rigid-ion Morse (force field) gives ordered Zr$_{0.25}$Ti$_{0.75}$O$_2$ [Pm, #6] (under uniaxial strain of +2% in the [100] direction) (remark: doubtful) a strain energy of 0.716 meV atom⁻¹ and a uniaxial stress (+ tensile, − compressive) of 0.923 GPa.